DFT results

With optB88-vdW//r2SCAN+rVV10, we obtain for the reaction Ru(tmm)(CO)3 → C7H5O3Ru* + H* (by C-H scission; Ru(tmm)(CO)3 = tricarbonyl(trimethylenemethane)ruthenium) at a full inhibitor layer of isopropanol (bound by iPrOH → C3H7O* + ½ H2; 3.8 per nm²) on clean Ru(0001) (1.57 nm² cell) (remark: not checked against measurements) a transition-state energy relative to the separated reactants of 0.70 eV, an activation energy from the adsorbed state of 1.29 eV, a transition-state energy difference between the inhibited and uninhibited surfaces (inhibited − uninhibited, each at its best site) of 3.42 eV and a reaction energy to the adsorbed products, relative to the separated reactants of -0.03 eV.
With r2SCAN on r2SCAN+rVV10 geometries, we obtain for the adsorbed product of the step O-MoO2Cl* + H2O → O-MoO2(OH)* + HCl (earlier: MoO2Cl2 binds at O-H and loses Cl as HCl) on amorphous InGaZnO4 with 6.9 OH per nm² (coverage 0.86 per nm²) (remark: one small patch, and a learned potential made the glass; the surface is metastable, as it has a lower form; the product may have lower forms) a vacuum level with the adsorbate relative to that of the adsorbate-free surface of 0.10 eV.
With rev-vdW-DF2//r2SCAN+rVV10, we obtain for the reaction O-H* + Ta(NMe2)5 → O-Ta(NMe2)4* + HNMe2 (Ta(NMe2)5 = pentakis(dimethylamido)tantalum) at a full inhibitor layer of acetic acid (bound by AcOH + OH* → C2H3O2* + H2O; 0.7 per nm²) on SiOCH model surface of methylated a-SiO₂ (2.8 Si-CH₃/nm², 1.4 OH/nm²) (1.45 nm² cell) (remark: not checked against measurements; one patch of a glass that a learned potential made; the slab may have a lower form) a transition-state energy relative to the separated reactants of 0.31 eV, an activation energy from the adsorbed state of 0.88 eV, a transition-state energy difference between the inhibited and uninhibited surfaces (inhibited − uninhibited, each at its best site) of 1.11 eV, a reaction energy to the adsorbed products, relative to the separated reactants of -0.84 eV and a reaction energy between isolated reactants and isolated products of -0.68 eV.
Calculations on the band of the rock of NH2 bonded to Si (the higher in wavenumber of 2 such; one mode per cell) at the reacting site after the step N-H* + MoO2Cl2 → N-MoO2Cl* + HCl on Si(100)-(2×1), with one NH2 and one H on each dimer, and every NH2 on the same side of the row (1.2 nm² cell) with DFT (PBEsol) (remark: not checked against measurements; the product may have lower forms; rough, from few k-points) yield an IR intensity per cell summed over both in-plane directions of 58 km/mol.
Calculations on the reaction Hf(tfac)* + Htfac(g) → Hf(tfac)2* + H* (on O) (tfac = trifluoroacetylacetonate) at a top Hf atom (originally bonded to 5 O) on bare amorphous HfO2 (1.19 nm² cell) with RPBE//r2SCAN+rVV10 (remark: not checked against measurements; a state may be metastable; crowded by its periodic images; one patch of a glass that a learned potential made) yield an energy change on ligand uptake of 0.59 eV.
Calculations on NHNH adsorbed on Mo(110) with detailed balance with unit sticking on RPBE//rev-vdW-DF2 (remark: the same calculation in rev-vdW-DF2 missed its lab check on binding energies) yield a log10 k_des (s⁻¹) at 200 °C of -11.4, a log10 k_des (s⁻¹) at 300 °C of -6.4 and a log10 k_des (s⁻¹) at 400 °C of -2.9.